First-principles data

Within rev-vdW-DF2, a 5-layer stack of H-MoTe2 in AbA BcB AbA BcB CaC stacking (sites lettered from the bottom, anions in capitals) (remark: not checked against measurements; sensitive to the choice of valence shells) is found to have a spacing between the facing atomic planes of layers 1 and 2 (from the bottom) of 3.439 Å, a spacing between the facing atomic planes of layers 2 and 3 (from the bottom) of 3.445 Å, a spacing between the facing atomic planes of layers 3 and 4 (from the bottom) of 3.442 Å and a spacing between the facing atomic planes of layers 4 and 5 (from the bottom) of 3.438 Å.
Within rev-vdW-DF2, 6-layer WSe2 in AbA CaC BcB CaC AbA BcB stacking (sites lettered from the bottom, anions in capitals) (remark: not checked against measurements; sensitive to the choice of valence shells) is found to have a spacing between the facing atomic planes of layers 1 and 2 (from the bottom) of 3.183 Å, a spacing between the facing atomic planes of layers 2 and 3 (from the bottom) of 3.184 Å, a spacing between the facing atomic planes of layers 3 and 4 (from the bottom) of 3.185 Å, a spacing between the facing atomic planes of layers 4 and 5 (from the bottom) of 3.183 Å and a spacing between the facing atomic planes of layers 5 and 6 (from the bottom) of 3.184 Å.
Within LDA, a 6-layer stack of MoS2 in AbA BcB AbA CaC AbA BcB stacking (sites lettered from the bottom, anions in capitals) (remark: not checked against measurements) is found to have a spacing between the facing atomic planes of layers 1 and 2 (from the bottom) of 2.888 Å, a spacing between the facing atomic planes of layers 2 and 3 (from the bottom) of 2.897 Å, a spacing between the facing atomic planes of layers 3 and 4 (from the bottom) of 2.901 Å, a spacing between the facing atomic planes of layers 4 and 5 (from the bottom) of 2.899 Å and a spacing between the facing atomic planes of layers 5 and 6 (from the bottom) of 2.888 Å.